First-principles data

When a Si atom (bonded to 3 O at 1.60 to 1.65 Å and 1 Si at 2.37 Å; bonded to the added O; 0.6 Å into the Si from the interface) at a regular Si-Si bond with added H and OH (charge 0; 0.6 Å into the Si from the interface) in a stack of (001)Si/SiO2 structure (model no. 2) is calculated with HSE06 ΔSCF (remark: atoms' shifts narrowly missed their lab check; one small model of the interface; the frozen core made Si's shifts 12% too large in test molecules), the core-level Si 2p binding-energy shift (relative to the mean line inside the Si without the defect) is 2.31 eV.